DFT results

1. clean C54 TiSi2(001) surface, surface Ti atom (bonded to H and 8 Si, and to B of the adsorbate; level with the adsorbate-free surface's top heavy atom) beside reacted B2H6 (rearranged), adsorbed at an areal density of 0.64/nm²: r2SCAN on r2SCAN+rVV10 geometries (remark: the thin slab distorts; the surface is metastable, as it has a lower form; other products may be lower) Bader atomic charge q(Ti) in the electronic ground state 1.29 e, atoms-in-molecules (AIM) charge on Ti with the core vacancy present and its charge counted 0.89 e